Calculated properties

Calculations on the gas-phase reaction Ti(SiCl3)(NMe2)3 → Ti(NMe2)3 + SiCl3 with PBE0-D3(BJ) yield a Ti-Si distance to the leaving ligand in the reactant of 2.587 Å, a total Wiberg-Mayer bond order to the leaving ligand of 0.65, a relaxed force constant of the bond that breaks of 102 N/m, a Bader charge on the leaving ligand in the reactant of -0.59 e and an electronic dissociation energy to unrelaxed fragments of 317 kJ/mol.